Calculations on a free-standing (011) film of 8 cation layers cut from polar orthorhombic (Pca21) HfO2 (polar axis c, at -3% biaxial strain, with 1 × (OH⁻ added on the positive face and H⁺ added on the negative face) per 35 Å² cell) with one-shot HSE06 on r²SCAN+rVV10 orbitals and geometries (remark: this method missed its lab check; it may have no barrier to the lower form; sensitive to the arrangement of H; only metastable; the k-mesh can miss a band edge) yield an ionisation energy (from the bulk band edge, polarization's positive face) of 7.94 eV and an ionisation energy (from the bulk band edge, polarization's negative face) of 7.26 eV.